With MACE-MPA-0 (machine-learned potential), we obtain for TiCuB (space group Cmcm, no. 63) (-1.5% isotropic strain within the (001) plane) an atomic volume of 10.7 Å³/atom.

Calculations on BaCaMgTe3 (space group Cmcm) with r²SCAN yield a calculated energy band gap of 1.93 eV.

Calculations on Na$_6$O$_2$S (space group P$\bar{3}$1m, no. 162) with MACE-MPA-0 (machine-learned potential) yield a bulk modulus B of 26 GPa.

With HSE06+BSE, we obtain for AlSF (space group P3m1) an E$_b$ (lowest direct exciton) of 1.056 eV, a lowest optically allowed excitonic transition energy of 4.999 eV and a RI at 589 nm (incl. excitons) of 2.016.

With HSE06, we obtain for W$_2$B (space group I4/mcm, no. 140) (+1.5% strain applied along the [100] axis) (remark: without LO-TO splitting) a highest Γ-point phonon frequency of 598 cm-1.

Calculations on Cr$_6$MnCoSn$_4$ (space group I4mm, no. 107) with N12 (remark: doubtful) yield a magnetic moment of 0.03 μ_B/atom.

Calculations on WMo$_2$Se$_2$Te$_4$ (space group P3m1, no. 156) (-1% isotropic strain within the (0001) plane) with rVV10 (remark: without LO-TO splitting) yield a highest Γ-point phonon frequency of 278 cm-1.

Calculations on TaRuCoZn (space group F-43m) with PBEsol yield an E$_{form}$ of -0.30 eV atom⁻¹.

With PBEsol, we obtain for TiIn (space group P4/mmm, no. 123) a bulk modulus B of 109 GPa.

With MACE-MPA-0 (machine-learned potential), we obtain for LuAuO2 (space group R-3m) a bulk modulus B of 130 GPa.

Calculations on ZrTiF$_4$ (space group Pm, no. 6) with vdW-DF3-opt2 yield an atomic volume of 12.7 Å³/atom.

With r²SCAN, we obtain for NiCu$_2$Sn$_2$ (space group P$\bar{6}$m2, no. 187) (remark: without LO-TO splitting) a highest Γ-point phonon frequency of 243 cm-1.

With HSE06, we obtain for KLaPo$_2$ (space group P6$_3$/mmc, no. 194) a m$_e$* of 0.50 m_e.

Calculations on ZnHgSnGeP$_4$ (space group I$\bar{4}$, no. 82) with PET-OMat-S (machine-learned potential) yield an atomic volume of 23.2 Å³/atom.

Calculations on NbNiCo4 (space group F-43m) (on the lattice of NbRhCo4) with r²SCAN yield a density of electronic states g(E) within roughly 0.2 eV on either side of the Fermi level of 1.118 states/eV per atom, a spin polarisation in the vicinity of the Fermi level of -58.39 % and a highest spin moment of any atom of 1.836 μB.

Calculations on BaCaPd (space group P2$_1$/m, no. 11) with r²SCAN yield a density of electronic states g(E) within roughly 0.2 eV on either side of the Fermi level of 0.468 states/eV per atom.